PBEsol ΔSCF on r²SCAN+rVV10 geometries gives a surface Hf atom (bonded to 4 O and 2 F, and to Br of the adsorbate; 1.1 Å below the adsorbate-free surface's top heavy atom) beside intact adsorbed HBr on fluorinated monoclinic HfO2(001), with 7.6 bridging F per nm² (coverage 0.95 per nm²) (remark: its lab check passed, but had no case like this; one of several forms of this termination; the surface is metastable, as it has a lower form; at best metastable, as a reacted form is lower; less sure for a transition metal in a compound) a XPS chemical shift of Hf 4f7/2 from the substrate component of 0.19 eV.

r²SCAN gives a Ga atom (neighbours O at 1.83, 1.89 and 1.90 Å; H at 1.58 Å; nearest metal Zn at 3.04 Å; 1.58 Å from the defect) at an O vacancy holding one H (charge 0; as H on metal; the missing O was bonded to 2 Ga and 1 Zn; nearest metals Ga at 1.7 Å, Ga at 1.9 Å, Zn at 2.6 Å, Ga at 3.0 Å and Ga at 3.2 Å) in amorphous multicomponent oxide with In, Ga and Zn cations in a mole ratio of 1:2:1 (remark: a learned potential made the glass; it may ionize in a larger cell; this form is never the stable one in HSE06) a s-projected atomic spin population (PAW sphere) of 0.029 electrons, a p spin population ρ_p inside the atom's PAW sphere of 0.028 electrons and a spin-up minus spin-down d occupation in the atom's PAW sphere of 0.003 electrons.

r²SCAN predicts that an O atom (bonded to 2 In, 1 Ga and 1 Zn at 2.00 to 2.29 Å) in amorphous multicomponent oxide with In, Ga and Zn cations in a mole ratio of 3:1:1 (defect-free, quenched sample 8) (remark: such values missed their lab check; a learned potential made the glass) has a ¹⁷O quadrupole coupling C_Q (eQV_zz/h) of 2.62 MHz and an asymmetry parameter η of the electric field gradient tensor of 0.36.

r²SCAN ΔSCF on HSE06 geometries predicts that an O atom (bonded to 1 H at 0.97 Å and 2 Si at 1.71 to 1.76 Å; bonded to the added H; 2.4 Å into the amorphous SiO2 from the interface) at interstitial H (charge +1; 3.3 Å into the amorphous SiO2 from the interface) in a stack of monoclinic-phase (001) HfO2 on top of a-SiO2 (remark: atoms' shifts narrowly missed their lab check; one small model of the interface) has an O 1s binding energy shift with respect to the same atom without the defect of 4.01 eV.

RPBE on rescaled r²SCAN geometries predicts that interstitial C (C_i) in NV2 (space group #162) (another low site, C takes a site of N and pushes that atom out, C next to 6 V, host N displaced off the lattice sites, 0.02 Å from the nearest ideal N site) (remark: not checked against measurements; the lowest interstitial has a host atom off its site, which may take a high barrier to reach) has an energy relative to the most stable r2SCAN site (C with 6 V and 1 N neighbors, host N displaced off the lattice sites) excluding zero-point energy of 0.17 eV.

HSE06 ΔSCF on r²SCAN geometries gives Ca on Zr's site next to F on O's site in monoclinic ZrO2 (space group P21/c) (charge -1, on the O site with 3 Zr at 2.05 to 2.16 Å, atom: O with 2 Zr at 1.96 to 2.07 Å and 1 Ca at 2.20 Å, 2.2 Å from the defect) (remark: such values missed their lab check) an O 1s XPS chemical shift vs. the equivalent site in the defect-free crystal of -0.64 eV and an O 1s core-level binding energy shift relative to the average over O sites in the perfect crystal of -0.89 eV.

r²SCAN+rVV10 predicts that a Cl atom (in ClMoO2; bonded to Mo) of reacted MoO2Cl2 (split into ClMoO2 (on O and Y) and Cl (on Y)) on fluorinated bixbyite Y2O3(111), with 3.1 bridging F per nm² (coverage 0.52 per nm²) (remark: other products may be lower) has a bond length d(Cl-Mo) of 2.25 Å and a height z (z = 0 at the top heavy atom of the adsorbate-free surface) of 2.8 Å.

ωB97M-V with measured sublimation enthalpies predicts that the deposition of solid W from one WCl5(g) and 5 Zn(C2H5)2(g), releasing 5 Zn(C2H5)Cl(g), 5 C2H4(g) and 5/2 H2(g) (remark: this method missed its lab check) has a reaction enthalpy at 298 K of -1.58 eV.

PBEsol on HSE06 geometries predicts that the Ga–Na complex (Ga_Si–Na_i) in α-quartz O2Si (space group #154) (charge +1, spin 1/2, about C1 symmetry, nucleus: O with 1 Si at 1.60 Å and 1 Ga at 1.78 Å, 2.73 Å from the atom with the most spin) (remark: HSE06, which gave the structure, may spread the hole too far) has a ¹⁷O Fermi contact term of -3.70 MHz, a ¹⁷O dipolar hyperfine coupling T (A∥ = a_iso + 2T) of -23.0 MHz, an oxygen-17 quadrupole coupling constant (QCC) of -4.16 MHz and a Voronoi spin population of the atom of 0.146 electrons.

RPBE//rev-vdW-DF2 gives O-O bond scission in adsorbed O2 to give 2 O* on Ir(100) (remark: not checked against measurements) a ΔE_r (each adsorbed species calculated separately) of -2.06 eV.

RPBE//r²SCAN+rVV10 predicts that the removal of one surface atom as CH(g) on diamond(100)-(2×1), with one H on each dimer atom, after adsorbing 2.0 O per nm² (1.01 nm² cell) (remark: not checked against measurements; a rebuilt layer, which a real surface needn't reach; an upper bound) has an E_removal (easiest site found, any ligands from the surface) of 7.74 eV.

r²SCAN+rVV10 gives the band of the Si-H stretch of SiH bonded to Ge and two Si (one mode per cell) at the reacting site after the step B2H6(g) → BH3* + BH3(g) (at two bonded surface atoms (bare Ge and bare Ge)) on otherwise H-covered Si(110) (1.3 nm² cell) (remark: the product may have lower forms) a harmonic wavenumber of 2152 cm^-1, an anharmonicity-corrected wavenumber (Morse model) of 2073 cm^-1 and a ν̃_harm with H replaced by ²H of 1547 cm^-1.

RPBE on r²SCAN+rVV10 geometries gives a shorted metal/Zn0.67Mg0.33O/metal structure ((0001)-oriented wurtzite film, Re(0001) electrodes) (8 cation planes thick, ordered alloy with zigzag chains of the rarer cation, hcp Re strained to fit the film, single domain) (remark: the same calculation in HSE06 missed its lab check; an interface reacted; a band edge is near the Fermi level in r2SCAN+rVV10, so carriers may spill into the film) an electron barrier Φ_e at the interface with negative bound polarization charge of -0.49 eV, an electron barrier height for polarization directed toward the interface of 0.35 eV, a hole Schottky barrier height with polarization pointing away from the interface of 2.32 eV and a hole barrier height for polarization directed toward the interface of 1.47 eV.

RPBE//rev-vdW-DF2 gives the reaction Si2H6* → SiH3SiH2* + H* on Si-terminated TiSi(210) (axes b < c < a) (remark: an adsorbate has partly split; the barrier may be far too high, as the path may not begin at the reactant's lowest pose; no saddle, as the path falls straight to the products) an E_a along the proposed path (from the adsorbed reactant) of 0.41 eV.

r²SCAN gives interstitial C diffusion in Zr (space group #194) (at the highest saddle for diffusion in three dimensions, C next to 5 Zr) (remark: rough, from a coarse k-mesh) a trace of the relaxation volume tensor of 6.3 Å3.

ωB97M-V//r²SCAN+rVV10 gives the reaction GaCl3(g) → GaCl2* + Cl* (dissociative adsorption; GaCl2 goes to the Sb atom and Cl to the Ga atom) at two bonded surface atoms (bare Ga and bare Sb) on bare GaSb(110) (1.58 nm² cell) (remark: r2SCAN+rVV10 missed its lab check on barriers) an energy barrier measured from the adsorbed state of 0.80 eV, a TS energy vs. separated reactants of -1.30 eV and an activation energy of the reverse reaction of 0.48 eV.

binary-encounter-Bethe (BEB) theory on G0W0 levels//ωB97X-D3(BJ) predicts that gaseous Mo(NtBu)Me (name: (tert-butylimido)(methyl)molybdenum) (remark: not checked against measurements) has a total electron ionization cross section at 50 eV of 23.0 Å², a total electron ionization cross section at 70 eV of 24.0 Å², a total electron ionization cross section at 100 eV of 23.1 Å², a total electron ionization cross section at 200 eV of 18.1 Å², a total electron ionization cross section at 500 eV of 10.5 Å² and a total electron ionization cross section at 1000 eV of 6.35 Å².

PBEsol on rescaled r²SCAN geometries gives a free-standing 3.08 nm thick (001) film of Pt2Si (space group #139) (21 atomic layers, both faces Si-terminated) (remark: this method missed its lab check on elements' work functions) a work function of 4.83 eV.

r²SCAN predicts that a Si dangling bond (backed by two C and one O) near the interface of SiO2 on 3C-SiC(001) (0.8 Å into the 3C-SiC from interface 1, total charge 0, reaction: Si• + H2O → Si-OH + H) (remark: one path at one site in one model; the bonds that change differ from those named; not checked against measurements) has an energy of the reaction-path starting point relative to the neutral dangling bond and H2O at infinite separation of -0.32 eV.

LAK on r²SCAN geometries predicts that an In atom (bonded to 5 O; 3.40 Å from the defect) at interstitial H (charge +1; as a hydroxyl; nearest metals Zn at 2.3 Å, Ga at 2.5 Å, Ga at 2.6 Å, Zn at 2.7 Å and Ga at 3.1 Å) in amorphous multicomponent oxide with In, Ga and Zn cations in a mole ratio of 1:3:6 (remark: such values missed their lab check, which had only other elements; a learned potential made the glass) has a nuclear quadrupole interaction constant C_Q(¹¹⁵In) of 158 MHz.

LDA gives GaN:Mg,Ge (12.5 and 12.5 cat%, respectively), layered hexagonal structure with the layers fixed flat (stress-free, one quasi-random Ga36Mg6Ge6N48 cell) (remark: not checked against measurements) an energy difference from the wurtzite phase, E − E_wurtzite of 403.8 meV per formula unit.

RPBE on r²SCAN geometries predicts that Be diffusion by exchange with a vacancy in NV (space group #187) (on N's site, paired with a vacancy of N) (remark: not checked against measurements; a structure wasn't relaxed in its final electronic state) has a solute–vacancy binding enthalpy at 0 K (positive when the pair is bound) of 1.09 eV.

RPBE on rescaled r²SCAN geometries gives a free-standing 0.68 nm thick (112) film of AsNb (space group #109) (6 atomic layers, unlike faces with the top one Nb-terminated, with 3.2 F atoms/nm² adsorbed in an ordered layer on the top face, 300 K, current along [11-1]) (remark: not checked against measurements; functionals differ widely on its moments; very sensitive to the Fermi level) a width-normalised ballistic conductance for a chemical potential shift of -0.2 eV of 1.43 G₀/nm, a width-normalised ballistic conductance for a chemical potential shift of -0.1 eV of 1.17 G₀/nm, a width-normalised ballistic conductance for a chemical potential shift of +0.1 eV of 1.76 G₀/nm and a width-normalised ballistic conductance for a chemical potential shift of +0.2 eV of 2.39 G₀/nm.

HSE06 gives an Mg atom on the Ga site of a Ga dangling bond backed by three N, near the interface of Si3N4 on the polar faces of Al0.25Ga0.75N (0.6 Å into the Al0.25Ga0.75N from interface 1, the metal face, (0001), of Al0.25Ga0.75N against Si3N4) (remark: one site in one model; the defect moves or rebonds away from this site; this method missed its lab check) a 0/-2 trap level above the Al0.25Ga0.75N valence band edge of 3.40 eV.